AlNb3O9 (space group Pmc21) was studied in HSE06, with a core hole, where its spread of O 1s binding energies across sites (HSE06) equals 0.97 eV. Within HSE06, with a core hole, Hf2TiO6 (space group Pbcn, no. 60) (element: O) is found to have a spread of O 1s binding energies across sites (HSE06) of 0.10 eV.